First-principles data

Formula; Space group; Case; Functional; Remark; Formation energy (EF = Eg/2) [eV]
n = 2 Ruddlesden–Popper Sr3Ti2O7; -; vacancy on the titanium sublattice (VTi), at the defect's most favorable μ limit; r²SCAN with HSE06 band edges; -; 3.44
magnesium orthogermanate (Mg2GeO4); Imma; antisite germanium on the magnesium sublattice (GeMg), growth environment most conducive to this defect, lattice site 4c (0.25, 0.25, 0.25); r²SCAN with HSE06 band edges; further charges may be stable; -1.13
Mg2InPN4; Pmn21; indium self-interstitial (In(i)), reservoirs: phases into which the host would decompose; r²SCAN with HSE06 band edges; further charges may be stable; 4.84
Zr3TiO8; I-42m; aluminum at the titanium position (AlTi), at the defect's most favorable μ limit; r²SCAN with HSE06 band edges; -; 0.22